Simulation summary

Q: What does r2SCAN meta-GGA give for an additional molybdenum atom in the amorphous Ga2O3 matrix (defect charge 0, energetically preferred site of each cell, arithmetic mean over cells) (remark: this method missed its lab check; a learned potential made the glass; charge or spin leaves the guest in some cells)?
A: The distance from Mo to its nearest atom is 1.92 Å.

Task: estimate the r2SCAN meta-GGA result for an additional molybdenum atom in the amorphous Ta2O5 matrix (defect charge 0, energetically preferred site of each cell, arithmetic mean over cells) (remark: this method missed its lab check; a learned potential made the glass).
Answer: distance from Mo to its nearest atom 2.10 Å